First-principles data

Y2In5Sn [Pbam], neutral In-on-Sn antisite, 32-atom cell, from the pure elements by HSE06 (remark: doubtful: it includes the strain energy of another functional's geometry) -> formation energy -0.03 eV